free-standing monolayer h-BN with a triangular nine-atom hole (six B and three N) whose 9 rim atoms each carry one H, in a periodic sheet of 96 atoms / r²SCAN+rVV10 / computed gap between the filled and empty levels at Γ 4.73 eV